Simulation summary

## gas-phase reaction between MoO2Cl2 and H2 yielding the addition product Mo(OH)2Cl2
r²SCAN-D4//ωB97X-D3(BJ) results
remark: not checked against measurements
enthalpy of activation at 298 K (singlet pathway, from separated reactants): 194.5 kJ/mol

## gas-phase reaction ZnCl(NiPr2) → ZnCl(NHiPr) + propene
r²SCAN-D4//PBE0-D3(BJ) results
remark: not checked against measurements
ΔH‡ (298 K), one step: 250.8 kJ/mol

## the gas-phase protolysis Ir(Me-amd)(CO)2 + N2H4 → Ir(NH2NH)(CO)2 + HMe-amd, HMe-amd: N,N'-dimethylacetamidine, Me-amd: N,N'-dimethylacetamidinate
r²SCAN-D4//ωB97X-D3(BJ) results
remark: the same calculation in ωB97M-V missed its lab check on activation energies; the saddle lies below the separated products
enthalpy of activation at 298 K (singlet pathway, from separated reactants): -34.8 kJ/mol

## the gas-phase reaction cyclo[C(CH(CH3)2)CH2CH2CH(CH3)CH2CH] → cyclo[C(CH(CH3)2)CHCH2CH(CH3)CHCH] + H2
PBE0-D3(BJ) results
remark: the same calculation in ωB97M-V missed its lab check on main-group barriers
enthalpy of activation at 298 K for a single step: 247.1 kJ/mol
activation entropy at 298 K and 1 bar (one step): -6 J/(mol K)